First-principles data

orthorhombic AlMg<sub>2</sub>CuSe<sub>4</sub> (space group Pmn2<sub>1</sub>, orthorhombic), carriers: holes / DFT-HSE06 / hole mass in HSE06, in the lightest direction: 1.27 mₑ / hole mass in HSE06, in the heaviest direction: 2.14 mₑ / assured density-of-states mass of the holes in HSE06: 1.75 mₑ / complexity factor of the holes in HSE06: 1.0 / assured complexity factor of the holes in HSE06: 1.0 / least vertical distance from the holes' band to the next, near its edge, in HSE06: 0.01 eV
tetragonal InZn<sub>2</sub>AgTe<sub>4</sub> (space group I-4, tetragonal), carriers: holes / DFT-HSE06 / hole mass in HSE06, in the lightest direction: 0.45 mₑ / hole mass in HSE06, in the heaviest direction: 0.47 mₑ / assured density-of-states mass of the holes in HSE06: 0.71 mₑ / complexity factor of the holes in HSE06: 1.9 / assured complexity factor of the holes in HSE06: 1.9 / least vertical distance from the holes' band to the next, near its edge, in HSE06: 0.00 eV